Calculated properties

compound	symmetry	case	theory	remark	result
interstitial C at the coincidence interface of Si-terminated CoSi2(111) with β-Si3N4(0001)	-	one solute atom per 0.49 nm², matched at 4:1 surface cells, rotated by 0°, Si3N4 strained by -1.2% and -1.2%	DFT-r2SCAN	this method missed its lab check; an idealized interface, with no sites tried inside the Si3N4; the fracture surfaces are metastable; includes a transfer of charge that parted faces wouldn't have	change in ideal work of separation per segregant atom, Rice-Wang thermodynamic model, segregant on the Si3N4 fracture surface (negative if embrittling) -0.41 eV; segregation-induced change in W_sep per unit area (solute staying on the Si3N4 fracture surface) -0.13 J m-2
wurtzite AlN with Mg on 16.7% of the cation sites and Zr on 16.7% of the cation sites	-	(0001) film at +2% biaxial strain, one quasi-random Al32Mg8Zr8N48 cell	DFT-r2SCAN	not checked against measurements	lattice parameter a 3.312 Å; lattice constant c 4.940 Å
thermal atomic layer deposition of molybdenum on Mo(110) from Mo(η3-allyl)Cp(CO)2 with O3 as the co-reactant	-	doses: 10 Pa for 2 s then 100 Pa for 10 s, with 5 s purges	a mean-field microkinetic model on rev-vdW-DF2 (worse than guessing on published processes)	this model missed its lab check; the precursor already loosens a ligand as it lands; the model has no sink for the precursor's carbon, so any that stays limits growth; saturation is unsure, as dense layers rebuild the surface; rests on which adsorbates are assumed to crowd each other; the precursor may go on decomposing, so the real window may end far lower; the film may be impure	bottom of the ALD process temperature window, scan of 50–400 °C 375 °C
amorphous In-Zn oxide (In:Zn = 2:1)	-	In atom (bonded to 5 O; 2.62 Å from the defect) at interstitial H (charge +1; as a hydroxyl; nearest metals Zn at 2.4 Å, Zn at 2.5 Å, In at 2.6 Å, In at 2.7 Å and In at 2.9 Å)	LAK on r²SCAN geometries	such values missed their lab check, which had only other elements; a learned potential made the glass	C_Q(¹¹⁵In) 192 MHz
sp²-hybridized amorphous BN	-	reaction B-N + H2 → B-H + H-N of one molecule with one B-N bond, at one 1.45 Å bond picked as typical, with the attacked B bonded to 3 N, and the leaving N to 3 B at angles of 116° and 130° to the bond, with the molecule beside it, before it reacts	r²SCAN+rVV10	the glass is a bond-switching model	QTAIM charge of the attacked B center 2.28 e; net Bader charge on the departing N -2.28 e; QTAIM charge of the molecule's attacking H atom 0.03 e; Bader charge q(H) of the transferred atom -0.05 e
Si	-	substitutional Re dopant (Re(Si)), charge +1, spin 1, about Td symmetry, nucleus: Si with 3 Si at 2.37 Å and 1 Re at 2.41 Å, 2.41 Å from the atom with the most spin, mean of 4 alike	DD-PBE0 on HSE06 geometries	-	local spin population from Voronoi analysis 0.012 electrons
gas-phase dissociation InMe3(NHMe2) → InMe3 + HNMe2	-	-	ωB97M-V//ωB97X-D3(BJ)	not checked against measurements	bond dissociation energy (BDE) at 0 K 0.80 eV
wurtzite AlN	P63mc	Ru on Al's site, net spin 1 μB at charge 0 and 2 μB at charge -1	DD-r²SCAN	the spin is unsure; such barriers missed their lab check, and real ones can be far lower	E_b,n (classical, CC diagram, q = 0 before capture) 1.36 eV; electron capture barrier from Marcus theory (initial charge state 0) 1.34 eV